DFT-PBEsol run on In2Al5P5N2 [R3m] finished: V/N = 19 Å³/atom
HSE06+D3 run on tetragonal CHN [I4mm] finished: electron effective mass = 0.99 mₑ
DFT-r2SCAN run on NaAlZr2O6 [No. 25] finished: V/N = 13 Å³/atom
HISS run on CaCuO2 [No. 65], +3% biaxial strain in the (010) plane finished: energy relative to the unstrained structure = 19.18 meV/atom, mean in-plane stress (negative in compression) = 8.381 GPa
DFT-PBEsol run on Ca2NiGa3Al4 [P-4m2] finished: V/N = 19 Å³/atom
DFT-r2SCAN run on Ca5Pt2Sn [No. 140], on the lattice of Sr5Pt2Sn finished: mean nearest-neighbour distance = 3.086 Å, average distance from the Ca site to the atoms in its nearest-neighbour shell = 3.346 Å
PBEsol+SOC run on Sr3ScPt4 [No. 123] (remark: doubtful) finished: N(E) within ~0.2 eV of E_F = 0.448 states/eV per atom
DFT-r2SCAN run on PdNi2InSb [No. 156] finished: enthalpy of formation = -0.2 eV atom⁻¹
DFT-HSE06 run on CsRhS2 [No. 160] finished: computed band gap = 2.2 eV
DFT-HSE06 run on Sr2CaIn2As4 [C2/m] finished: computed band gap = 0.8 eV
DFT-HSE06 run on Cu4Cd2HfSnS8 [No. 38], +1.6% uniaxial strain along [100] finished: unit cell dimension a = 8.087 Å, lattice constant b = 7.957 Å, lattice parameter c = 10.73 Å, crystal density = 4.966 g/cm3, mean nearest-neighbour distance = 2.382 Å, minimum first-shell distance around Hf = 2.397 Å
DFT (LDA) run on C6Cl2N2S4 [P21/c], at 6 GPa finished: computed band gap = 0.3 eV
DFT-r2SCAN run on Y3ScGeBiSe2 [No. 6] finished: crystal density = 6.109 g/cm3, mean nearest-neighbour distance = 2.865 Å, unit cell dimension a = 7.160 Å, lattice constant b = 4.165 Å, lattice parameter c = 7.238 Å, lattice parameter β (conventional cell) = 108.9 deg
DFT-HSE06 run on Fe5Co4Si3 [No. 44] finished: computed band gap = 0.0 eV
PBEsol+DMFT run on TiGa2 [No. 65], -1.2% uniaxial strain along [010] finished: maximum dynamically screened moment of a d shell in the paramagnetic state = 0.099 Bohr magnetons, largest equal-time local magnetic moment of any d shell = 1.634 Bohr magnetons, ratio of the quasiparticle effective mass to the band mass = 1.141
DFT-PBEsol run on Sr2Ag3GaSn4 [No. 115] finished: V/N = 25 Å³/atom